Computed values

Within r2SCAN meta-GGA, orthorhombic Ra2SrF6 in Immm, orthorhombic is found to have a volume of 20 Å³/atom.